DFT results

pair of neutral Ti and Ru atoms in vacuum, positive sign corresponds to δ+ on Ru, lowest electronic state obtained by scalar-relativistic r²SCAN → electric dipole moment at an internuclear distance of 1.2 Å -2.87 D, electric dipole moment at an internuclear distance of 1.3 Å -2.14 D, electric dipole moment at an internuclear distance of 1.4 Å -1.72 D, electric dipole moment at an internuclear distance of 1.5 Å -1.50 D, electric dipole moment at an internuclear distance of 1.6 Å -1.38 D
gaseous Hf(SH)4 by PBE0-D3(BJ) → permanent electric dipole moment 0.00 D, orbital energy of the HOMO -7.91 eV, calculated HOMO/LUMO gap, ΔE_H-L 5.83 eV, ZPE 90.7 kJ/mol, S°(298 K) 441 J/(mol K), harmonic ν̃ of the most intense IR band 344 cm^-1
gaseous Ga(OtBu)3 by PBE0-D3(BJ) → permanent electric dipole moment 0.02 D, orbital energy of the HOMO -7.66 eV, calculated HOMO/LUMO gap, ΔE_H-L 7.11 eV, ZPE 991.3 kJ/mol, S°(298 K) 621 J/(mol K), harmonic ν̃ of the most intense IR band 994 cm^-1
gaseous RuCpI(CO)2 by PBE0-D3(BJ) → permanent electric dipole moment 5.81 D, orbital energy of the HOMO -6.22 eV, calculated HOMO/LUMO gap, ΔE_H-L 4.38 eV, ZPE 271.3 kJ/mol, S°(298 K) 447 J/(mol K), harmonic ν̃ of the most intense IR band 2105 cm^-1
gaseous SnCl2(AsH3) by PBE0-D3(BJ) → permanent electric dipole moment 4.40 D, orbital energy of the HOMO -7.36 eV, calculated HOMO/LUMO gap, ΔE_H-L 5.37 eV, ZPE 67.6 kJ/mol, S°(298 K) 400 J/(mol K), harmonic ν̃ of the most intense IR band 880 cm^-1
gaseous Co(C8H8)(C5H5) (C8H8 has SMILES C1=CC=CC=CC=C1), from the crystal with space group P21/c, 4 formula units per primitive cell by rev-vdW-DF2 → permanent electric dipole moment (μ) 0.85 D, average Co-C bond distance 2.048 Å
pair of neutral Cu and Pb atoms in vacuum, positive sign corresponds to δ+ on Pb, lowest electronic state obtained by scalar-relativistic r²SCAN → electric dipole moment at an internuclear distance of 1.4 Å 0.35 D, electric dipole moment at an internuclear distance of 1.5 Å 0.10 D, electric dipole moment at an internuclear distance of 1.6 Å 0.20 D, electric dipole moment at an internuclear distance of 1.8 Å -0.09 D, electric dipole moment at an internuclear distance of 2 Å -0.21 D, electric dipole moment at an internuclear distance of 2.2 Å -0.15 D
gaseous SiCl4, from the crystal with space group P21/c, 4 formula units per primitive cell, hypothetical packing copied from the Ge analogue by rev-vdW-DF2 → permanent electric dipole moment (μ) 0.00 D, lowest harmonic wavenumber 138 cm^-1, average Si-Cl bond distance 2.034 Å
gaseous Ru(C4H6)(CO)2, name: (butadiene)dicarbonylruthenium by ωB97M-V without VV10//ωB97X-D3(BJ) → net dipole moment 2.34 D
gaseous Si3O3Cl6 (SMILES Cl[Si]1(Cl)O[Si](Cl)(Cl)O[Si](Cl)(Cl)O1), from the crystal with space group P-1, 2 formula units per primitive cell by rev-vdW-DF2 → permanent electric dipole moment (μ) 0.00 D, lowest harmonic wavenumber 21 cm^-1, average Si-Cl bond distance 2.025 Å, average Si-O bond distance 1.640 Å
gaseous IF5, name: iodine pentafluoride by ωB97M-V without VV10//ωB97X-D3(BJ) → net dipole moment 2.40 D
gaseous Ag(dmae), name: (2-dimethylaminoethoxo)silver by ωB97M-V without VV10//ωB97X-D3(BJ) → net dipole moment 5.44 D